Simulation summary

1. Lu2Te3 (P21/m, no. 11): HSE enthalpy of formation -1.5 eV per atom
2. AlNb4 (C2/m, no. 12): HSE enthalpy of formation -0.1 eV per atom
3. Hf2TaCN2 (I4mm, no. 107): HSE (remark: doubtful: it includes the strain energy of another functional's geometry) enthalpy of formation -1.3 eV per atom
4. SrMgGaAl2 (Imm2, no. 44): r²SCAN bulk resistivity at room temperature 14 μΩ-cm
5. CsLiSnS2 (C2/m): r²SCAN+D3(BJ)-ATM (remark: doubtful: it includes the strain energy of another functional's geometry) enthalpy of formation -1.2 eV per atom
6. CaThF6 (Fm-3m, no. 225): HSE (remark: without LO-TO splitting) top zone-centre optical mode 571 cm⁻¹
7. Mg2ScSn (P4/mmm, no. 123), (001) in-plane biaxial strain of +2.4%: r²SCAN+SOC density of states within about 0.2 eV of the Fermi energy 0.368 states/eV per atom, avg. Fermi velocity v_F 6.507 10⁵ m/s, E_strain 10.71 meV per atom, ⟨σ_∥⟩ (tension positive) 3.170 GPa
8. Bi6WO12 (R-3), +1.5% shear strain between [1-100] and [11-20]: r²SCAN frequency of the lowest Γ-point optical mode (negative values denote imaginary frequencies) 63.00 cm⁻¹, mean electronic dielectric constant ε_∞ 6.026, mean long-wavelength refractive index 2.455
9. SrGaSb (P3m1, no. 156): BEEF-vdW enthalpy of formation -0.6 eV per atom
10. Mn2Fe2Ni (I4mm, no. 107), uniaxial [001] strain of +0.5%: r²SCAN a 2.661 angstrom, lattice parameter c 18.36 angstrom, density 7.159 g/cm3, mean nearest-neighbor separation 2.538 angstrom, minimum distance from Fe to its nearest neighbors 2.457 angstrom, maximum first-shell bond length around iron 2.661 angstrom
11. AgInSe2 (R-3m, no. 166), (11-20) in-plane biaxial strain of +0.75%: r²SCAN a 3.980 angstrom, lattice parameter c 20.05 angstrom, density 6.943 g/cm3, mean nearest-neighbor separation 2.806 angstrom, minimum distance from Se to its nearest neighbors 2.782 angstrom, maximum first-shell bond length around selenium 2.894 angstrom; vs measured: AgInSe2 (α-NaFeO2 type, R-3m): a = 3.947, c = 19.884 Å (300 K, metastable high-pressure phase at 1 bar); unstrained AgInSe2 (chalcopyrite, I-42d): density 5.8 g/cm³
12. ordered Hf0.25Zr0.75GaSb (I4mm, no. 107): r²SCAN+rVV10 volume per atom 21 Å³ per atom